Simulation summary

Nb₂Ba₅O₁₀ (space group Cmc2₁)
functional: r2SCAN meta-GGA
hull distance: 17 meV atom⁻¹
E_coh per atom: 6.12 eV per atom
volumetric mass density: 5.88 g/cc

MnLaBaN₄ (space group P2₁/m)
functional: r2SCAN meta-GGA
remark: without LO-TO splitting
maximum zone-center phonon frequency (no LO-TO splitting): 901 cm-1